DFT results

r2SCAN+rVV10 gives monoclinic Ga<sub>2</sub>O<sub>3</sub>(100) covered by tetragonal MgF<sub>2</sub>(100) a work of separation of 0.734 J/m^2, a shortest nearest-neighbour distance across the interface of 1.95 angstrom and an interface dipole potential of 1.20 eV. r2SCAN+rVV10 with HSE06 band edges predicts that the TiSi<sub>2</sub>(111) (Fddd)/perovskite LaRhO<sub>3</sub>(001) interface (remark: this method failed a lab check: a barrier's change between two metals on one substrate) has an n-type Schottky barrier height of 0.424 eV and a p-type Schottky barrier height of 1.72 eV. r2SCAN+rVV10 predicts that cubic SrTiO<sub>3</sub>(110) covered by cubic TbNiSb(110) has a work of separation of 1.63 J/m^2, a shortest nearest-neighbour distance across the interface of 1.98 angstrom and an interface dipole potential of -0.156 eV. r2SCAN+rVV10 predicts that hexagonal MoTe<sub>2</sub>(0001) covered by rock-salt NdTe(100) (remark: this method failed a lab check: work of separation) has a work of separation of 0.445 J/m^2. r2SCAN+rVV10 predicts that cubic GaSb(111)A covered by rhombohedral Bi<sub>2</sub>Te<sub>3</sub>(0001) has a work of separation of 0.413 J/m^2, a shortest nearest-neighbour distance across the interface of 2.94 angstrom and an interface dipole potential of -0.0732 eV. r2SCAN+rVV10 predicts that I4/mmm TiAl3(001) on Pnma Ir2Si(100) has a work of separation of 5.81 J/m^2, a shortest nearest-neighbour distance across the interface of 2.34 angstrom and a ΔΦ (film relative to the substrate) of -0.276 eV. r2SCAN predicts that trigonal Ti<sub>3</sub>O (P312, No. 149) has a bulk modulus B of 166 GPa. r2SCAN+rVV10 predicts that the Ti-terminated 211 MAX-structured Ti<sub>2</sub>SC(0001)/CoAl(110) interface has a work of separation of 4.50 J/m^2, an interfacial work of adhesion (bounded above by 2γ of the metal) of 4.50 J/m^2, a contact angle of 46.8 degrees and an interfacial distance of 2.27 angstrom. r2SCAN+rVV10 with HSE06 band edges predicts that cubic MgTe<sub>2</sub>(100)/cubic SrS(100) has a valence-band offset (film minus the substrate) of 0.473 eV and a conduction-band offset (film minus the substrate) of -1.20 eV. r2SCAN+rVV10 with HSE06 band edges predicts that tetragonal Ba<sub>4</sub>Sb<sub>2</sub>O(001)/cubic Cs<sub>2</sub>PbCl<sub>6</sub>(100) has a valence-band offset (film minus the substrate) of 2.13 eV and a conduction-band offset (film minus the substrate) of 0.665 eV. r2SCAN+rVV10 predicts that Pm-3m PrHg(110) on Cmcm Pd3S(001) has a work of separation of 3.01 J/m^2 and a shortest nearest-neighbour distance across the interface of 2.67 angstrom. r2SCAN+rVV10 gives cubic InSb(110) covered by cubic Rb<sub>2</sub>O(110) a work of separation of 0.963 J/m^2, a shortest nearest-neighbour distance across the interface of 2.13 angstrom and an interface dipole potential of -3.52 eV. r2SCAN+rVV10 predicts that cubic Mo<sub>3</sub>Ga(110) covered by fcc Pt(111), fit 2 has a work of separation of 5.51 J/m^2, a shortest nearest-neighbour distance across the interface of 2.56 angstrom and a ΔΦ (film relative to the substrate) of 1.89 eV. r2SCAN+rVV10 with HSE06 band edges predicts that Cu<sub>2</sub>WS<sub>4</sub>/HfSSe bilayer (remark: this method failed a lab check: barrier for holes) has a valence-band offset (bottom layer minus the top layer) of 0.154 eV. r2SCAN+rVV10 gives the Al<sub>2</sub>O<sub>3</sub>(0001) (corundum type)/Nb(110) interface an interfacial distance of 2.06 angstrom. r2SCAN with HSE06 band edges gives BaTi deposited on a-ZrO<sub>2</sub> (remark: a learned potential made the glass; doubtful) a p-type Schottky barrier height of 4.36 eV. HSE06 + spin-orbit coupling predicts that the InGaAs (In content 31.25%)/Al<sub>0.8125</sub>Ga<sub>0.1875</sub>As<sub>0.75</sub>Sb<sub>0.25</sub> heterojunction on GaAs(001) has a conduction-band offset (second layer minus the first layer) of 0.435 eV, a valence-band offset (first layer minus the second layer) of 0.106 eV, a calculated bandgap of the first layer of 0.878 eV and a calculated bandgap of the second layer of 1.42 eV. r2SCAN+rVV10 predicts that the SnS<sub>2</sub> monolayer/In(001) interface has an unrelaxed work of adhesion of 0.584 J/m^2, an interlayer distance of 2.66 angstrom, a work function Φ of the contact of 4.06 eV and a vacuum-level shift ΔE<sub>vac</sub> upon sheet adsorption of 1.04 eV. r2SCAN+rVV10 with HSE06 band edges gives Fm-3m Rb2PtCl6(111) on P63/mmc InSe(0001) a valence-band offset (film minus the substrate) of -1.90 eV and a conduction-band offset (film minus the substrate) of -0.00854 eV. r2SCAN+rVV10 predicts that the Ga<sub>2</sub>O<sub>3</sub>(010) (β-gallia type)/Sn(100) interface (remark: this method failed a lab check: a work of adhesion's change between two substrates) has a work of separation of 1.18 J/m^2, an interfacial work of adhesion (bounded above by 2γ of the metal) of 1.18 J/m^2 and a contact angle of 9.60 degrees. r2SCAN+rVV10 with HSE06 band edges predicts that cubic AlAs(100)/kesterite Cu<sub>2</sub>ZnSnS<sub>4</sub>(001), fit 2 has a valence-band offset (film minus the substrate) of -0.0143 eV and a conduction-band offset (film minus the substrate) of 0.636 eV. r2SCAN+rVV10 with HSE06 band edges gives the cubic Ir(110)/tetragonal CuAlS<sub>2</sub>(110) interface (remark: this method failed a lab check: a barrier's change between two metals on one substrate) an n-type Schottky barrier height of 1.55 eV and a p-type Schottky barrier height of 1.58 eV. r2SCAN+rVV10 with HSE06 band edges predicts that cubic Ar(111)/tetragonal SnO<sub>2</sub>(100) has a valence-band offset (film minus the substrate) of -1.83 eV and a conduction-band offset (film minus the substrate) of 5.72 eV. r2SCAN+rVV10 with HSE06 band edges gives orthorhombic AgCu<sub>2</sub>PS<sub>4</sub>(010)/orthorhombic YCuS<sub>2</sub>(100) a valence-band offset (film minus the substrate) of 0.241 eV and a conduction-band offset (film minus the substrate) of 0.0841 eV.